Computed values

compound; space group; system; method; remark; result
Zr; P63/mmc; dissolved Mo; optB86b-vdW on r2SCAN geometries; "the same calculation in r2SCAN missed its lab check on differences between solutes; this route is in doubt"; equilibrium activation energy of diffusion by vacancies, from its most stable site 2.59 eV
CoAl; Pm-3m; interstitial O, most stable site, O next to 2 Co and 4 Al, O taken from H2O with release of H2; r²SCAN; "not checked against measurements; run without spin, though r2SCAN would give the crystal moments"; "solution energy (without zero-point energy) 2.64 eV; solution energy (with zero-point energy) 2.41 eV"
InGaZnO4; P2/m, no. 10; interstitial O (O_i), Ga and Zn ordered in rows, charge -1, spin 1/2, about Cs symmetry, nucleus: O with 1 Ga at 1.82 Å, 1 O at 2.08 Å, 2 Zn at 2.15 to 2.17 Å and 1 In at 2.31 Å, 2.08 Å from the atom with the most spin; DD-PBE0 on HSE06 geometries; "this charge is never the stable one; the state is in doubt"; "isotropic ¹⁷O hyperfine coupling a -94.2 MHz; axial ¹⁷O hyperfine coupling b (A∥ = a + 2b) -75.5 MHz; quadrupole coupling eQVzz/h of ¹⁷O -5.69 MHz; net spin on the atom (in its Voronoi cell) 0.443 electrons"
the reaction SiH2Cl* → SiHCl* + H* on Ir(111); -; -; r2SCAN+rVV10//rev-vdW-DF2; "the same calculation in rev-vdW-DF2 missed its lab check; the saddle is mainly another motion than the bond's breaking"; activation barrier from the adsorbed reactant 0.06 eV
C2H2(ads) → 2 CH(ads) on Rh(111) with 4.0 preadsorbed N atoms per nm²; -; 1.01 nm² cell; r2SCAN+rVV10//rev-vdW-DF2; "the same calculation in rev-vdW-DF2 missed its lab check on clean surfaces' barriers; the saddle has no imaginary mode on a rigid slab; any barrier to entering the layer is left out; DFT didn't follow the whole path; the slab's lower magnetic state isn't used"; energy of the transition state relative to the gas-phase reactant -2.19 eV
a-Al2O3 slab with 7.2 surface OH per nm²; -; "reaction O-H* + HfCl4 → O-HfCl3* + HCl at a full inhibitor layer of acetic acid (bound by AcOH + OH* → C2H3O2* + H2O; 5.4 per nm²), less one molecule per cell,, 1.11 nm² cell, gas at 10 Pa"; transition-state theory on r2SCAN+rVV10; "not checked against measurements; one patch of a glass that a learned potential made; the reference layer relaxed to a lower form; the slab has a lower form; with estimated vibrations"; "log10 of the net rate per site in s⁻¹, ignoring competing reactions (150 °C) -9.9; log10 of the net rate per site in s⁻¹, ignoring competing reactions (250 °C) -5.5; log10 of the net rate per site in s⁻¹, ignoring competing reactions (350 °C) -2.8"
isolated slab with 6 metal-atom layers built from bulk P21/c Hf0.5Zr0.5O2 in the (001) orientation; -; Hf and Zr in alternate planes, with 2 H2O taken up on each face per 27 Å² cell; one-shot HSE06 on r2SCAN+rVV10 orbitals and geometries; "not checked against measurements; sensitive to the arrangement of H"; change in ionisation energy from the bare film (from the bulk band edge, mean of both faces) -1.34 eV
gaseous SbF5; -; name: antimony pentafluoride; binary-encounter-Bethe (BEB) theory on Hartree-Fock orbitals with an ωB97M-V threshold; "not checked against measurements; its ionization threshold is unsure"; "total electron-impact ionization cross section at 20 eV 0.297 Å²; total electron-impact ionization cross section at 30 eV 2.48 Å²; total electron-impact ionization cross section at 50 eV 5.18 Å²; total electron-impact ionization cross section at 70 eV 6.46 Å²; total electron-impact ionization cross section at 100 eV 7.16 Å²; total electron-impact ionization cross section at 200 eV 6.81 Å²"
fluorinated monoclinic HfO2(-111), with 18.3 F per nm²; -; C atom (bonded to 2 C and N) of intact adsorbed aniline, coverage 0.76 per nm²; r2SCAN ΔSCF on r2SCAN+rVV10 geometries; "its lab check passed, but had no case like this; the surface is metastable, as it has a lower form; a bond of the surface opens"; core-level C 1s binding energy (from the vacuum level of the adsorbate-free surface, calibrated to one measured line) 292.14 eV
wurtzite GaN; P63mc; Cu on Ga's site, charge 0, spin 1, about Cs symmetry, nucleus: Ga with 4 N at 1.94 to 1.96 Å, 3.19 Å from the atom with the most spin, mean of 2 alike; DD-PBE0 on HSE06 geometries; -; "quadrupole coupling eQVzz/h of ⁶⁹Ga 5.38 MHz; net spin on the atom (in its Voronoi cell) 0.001 electrons"
gaseous GaCl2(NH2); -; name: amidodichlorogallium; ωB97M-V//ωB97X-D3(BJ); -; "N 2p share of the orbital emptied by vertical ionization 88 %; Cl 3p share of the orbital emptied by vertical ionization 7 %; root-mean-square radius of the orbital emptied by vertical ionization 1.4 Å"
wurtzite AlN doped with 16.7% La on the cation sites, with the dopants aligned in continuous columns along the c axis; -; stress-free, Al40La8N48 cell; r²SCAN; -; "static permittivity perpendicular to c (at fixed strain) 11.55; static permittivity along c (at fixed strain) 12.08"
interstitial H near the interface of SiO2 on Si0.75Ge0.25(001) strained to Si; -; 8.3 Å into the Si0.75Ge0.25 from interface 1, bonded to 1 Ge + 1 Si at charge +1, bonded to 1 Si at charge -1; HSE; one site in one model; "net spin moment (charge state 0) 1 μB; length of the H atom's shortest bond, to Si (charge state 0) 1.589 Å; intrinsic atomic orbital (IAO) charge of the H atom (charge state 0) -0.10 e; largest Hirshfeld spin of one atom, on Ge (charge state 0) 0.19 μB"
an adlayer of atomic I on Si-terminated hexagonal MoSi2(10-11); -; 1.07 nm² cell; RPBE//rev-vdW-DF2; "not checked against measurements; the surface itself rearranges"; "mean formation energy per adsorbate (0.9 per nm², against I2(g)) -1.04 eV; mean formation energy per adsorbate (1.9 per nm², against I2(g)) -0.94 eV; mean formation energy per adsorbate (2.8 per nm², against I2(g)) -0.91 eV; mean formation energy per adsorbate (3.7 per nm², against I2(g)) -0.88 eV; mean formation energy per adsorbate (4.7 per nm², against I2(g)) -0.84 eV; mean formation energy per adsorbate (6.6 per nm², against I2(g)) -0.70 eV"
O vacancy in amorphous Al2O3 stack with Pt(111) electrodes; -; 9.0 Å from the electrode's outer plane at interface 2, in the amorphous Al2O3, at a site bonded to 3 Al, 9.9×10¹³ per cm²; r²SCAN; "one site in one model; includes a wider rearrangement of the stack; not checked against measurements"; "formation energy at the electrode's Fermi level (against O2 molecules) 2.60 eV; scavenging energy to move this site's O into the electrode (negative if favourable) (between the electrode's inner atoms) 3.48 eV; energy to move this site's O to the nearer interface (negative if favourable) 1.27 eV"
aqueous-phase reaction of the HF2⁻ anion with the cyclic silicon nitride cluster Si(NH2)2NH(SiH2NH)2 that breaks the Si–N bond of Si(NH2)2-NH; -; 3 further explicit waters, etchant at 1 mol/L, associative path; ωB97M-V/C-PCM//B3LYP-D4; "this method missed its lab check; the change with temperature is unreliable; ωB97M-V's Si-N barriers are far below those from measured etch rates"; log10 of the Eyring rate per bond in s⁻¹ (80 °C, 1 mol/L of etchant) 2.7
polar o-Hf0.5Zr0.5O2 with 6.25% of the cations replaced by Te; -; stress-free, one quasi-random Hf15Zr15Te2O64 cell, single domain, axis 1 the long one and 3 along the polarization as counted from fluorite; GGA-PBEsol; not checked against measurements; "piezoelectric constant d33 -1.4 pm/V; piezoelectric constant d31 -3.1 pm/V; piezoelectric constant d32 -2.0 pm/V; piezoelectric constant d15 -3.3 pm/V; piezoelectric constant d24 7.8 pm/V; piezoelectric constant d33,f of a clamped film (along c) -3.09 pm/V"
zinc-blende Si0.5Ge0.5; -; Si-site vacancy paired with Ga at the Si position (V_Si–Ga_Si), an ordered alloy, net spin 1 μB at charge 0 and 0 μB at charge -1; DD-r2SCAN; "the same atoms are lower as another defect; the spin is unsure; may be a broken-symmetry spin state"; "transition level above valence band (0/-1) 0.23 eV; transition level below conduction band (0/-1) 0.87 eV"
vacant O site near the boundary between non-crystalline Al2O3 and non-crystalline SiO2; -; 0.9 Å into the amorphous SiO2 from interface 1, total charge 0, reaction: Si-Si + H2 → Si-H + H-Si; r2SCAN+rVV10; "one path at one site in one model; not checked against measurements"; "energy of the initial state relative to the neutral site alone and H2 in the gas -0.10 eV; energy of the transition state relative to the neutral site alone and H2 in the gas 2.56 eV; energy of the final state relative to the neutral site alone and H2 in the gas 0.78 eV"
NO adsorbed on bare TiN(111), ending in Ti; -; coverage 1.08 per nm², intact; RPBE; the slab's magnetism is unchecked; shortest bond from adsorbate N to surface Ti 1.93 Å
Au; Fm-3m, no. 225; free-standing [100] NW (diameter 0.87 nm), 14 atoms per repeat; r²SCAN; partly reconstructed from the ideal cut; density of states at the Fermi level 0.353 states/(eV atom)
W(NtBu)2(NMe2)2 adsorbed on a free monolayer of h-BN; -; coverage 0.74 per nm², intact; r2SCAN+rVV10; -; "deformation energy of the surface 0.00 eV; deformation energy of the adsorbate 0.01 eV; interaction energy of the deformed adsorbate and surface -0.76 eV; nonlocal dispersion term of the adsorption energy -0.59 eV"
AlN; F-43m; interstitial H at the intrinsic stacking fault on (111), charge +1; r²SCAN; not checked against measurements; "segregation energy (on the lowest site in the fault, negative if bound, from the side of the polar fault on which the guest's energy is lower) 0.178 eV; segregation energy (on the lowest site near the fault, negative if bound, from the side of the polar fault on which the guest's energy is lower) 0.001 eV"
amorphous In-Ga-Zn-O (In:Ga:Zn = 10:1:1); -; "O atom (bonded to 2 In and 1 Ga; 3.65 Å from the defect) at an O vacancy (charge +2; the missing O was bonded to 3 In; nearest metals In at 1.7 Å, In at 2.3 Å, In at 2.4 Å, In at 3.1 Å and In at 3.3 Å)"; r²SCAN; "not checked against measurements; a learned potential made the glass; includes a lasting rearrangement of the glass; without the cell's charged background, about 0.2 eV higher per unit of positive charge; with the core hole its sign may differ"; "initial-state O 1s binding-energy shift (relative to its element's mean in the defect-free film) -0.17 eV; initial-state O 1s binding-energy shift (relative to the same atom without the defect) -0.34 eV"
ZrF4 (β polymorph), (-111) surface; -; reaction Zr(CO)* + 4 F* → Zr vacancy + ZrF4(CO)(g) at a top Zr atom (originally bonded to 6 F), 1.80 nm² cell; rev-vdW-DF2//r2SCAN+rVV10; not checked against measurements; desorption energy of the etch product 1.92 eV
amorphous Ga-Zn oxide (Ga:Zn = 1:1); -; "Zn atom (neighbours O at 1.92, 1.98 and 1.99 Å; nearest metal Ga at 2.73 Å; 1.93 Å from the defect) at an O vacancy (charge +1; the missing O was bonded to 1 Ga and 3 Zn; nearest metals Zn at 1.9 Å, Zn at 1.9 Å, Ga at 2.0 Å, Zn at 2.1 Å and Zn at 3.7 Å)"; r²SCAN; "not checked against measurements; a learned potential made the glass; the isotropic part lacks core polarization; this form is never the stable one in HSE06"; "isotropic ⁶⁷Zn hyperfine coupling 140 MHz; principal ⁶⁷Zn hyperfine value (smallest in size) 133 MHz; principal ⁶⁷Zn hyperfine value (middle in size) 136 MHz; principal ⁶⁷Zn hyperfine value (largest in size) 152 MHz"
the aqueous cleavage of the Ge-Si bond of Ge(SiH3)(OH)2-SiH3 (a cluster model of SiGe) by F⁻; -; 3 further explicit waters, etchant at 1 mol/L, associative path; PBE0-D3(BJ)/SMD//B3LYP-D4; "this method missed its lab check; ωB97M-V's barriers for Ge and SiGe are far above those from measured etch rates"; "Gibbs energy barrier at 25 °C (largest rise from the reactants or any minimum reached first) 122.4 kJ/mol; log10 of the Eyring rate per bond in s⁻¹ (25 °C, 1 mol/L of etchant) -8.6"
atomic Ru adsorbed on Ru(0001) precovered with 5.9 I per nm²; -; 1.02 nm² cell; optB88-vdW//rev-vdW-DF2; the same calculation in rev-vdW-DF2 missed its lab check on clean surfaces; "formation energy (against Ru(s)) 1.41 eV; change in adsorption energy from the clean surface (positive if weaker) 0.15 eV"
tetragonal (P42/nmc) HfO2 with Al on 12.5% of the cation sites and compensating vacancies on 3.12% of the O sites, with the dopants clustered on neighbouring sites; -; stress-free, Hf28Al4O62 cell; GGA-PBEsol; "the same calculation in r2SCAN+rVV10 missed its lab check; the tetragonal cell is distorted, and is tetragonal only on average"; "mean static permittivity (at fixed strain) 28.4; lowest principal static permittivity (at fixed strain) 18.3; middle principal static permittivity (at fixed strain) 28.8; highest principal static permittivity (at fixed strain) 38.3"
single Ru adatom on H-terminated Si(110) (one H per surface Si atom); -; including any reaction with the surface; r2SCAN+rVV10; "this method missed its lab check; it reacts with the surface, and a lower structure may well be missing"; binding energy against the free atom (positive if bound) 4.48 eV
extra Cu atom in borosilicate glass with four B to 15 Si; -; charge 0, mean over cells' lowest sites; DD-PBE0 on r2SCAN geometries; "not checked against measurements; the glass is a bond-switching model"; solution energy (against a free Cu atom) 0.27 eV
oxygen vacancy in amorphous In–Ga–Zn–O (In:Ga:Zn = 2:3:1); -; 174-atom sample no. 3, Fermi level at the conduction band minimum, against ½O2; HSE06 (relaxed in HSE06); "a learned potential made the glass; not checked against measurements"; lowest formation energy plus long-range migration barrier (charge +2) 3.82 eV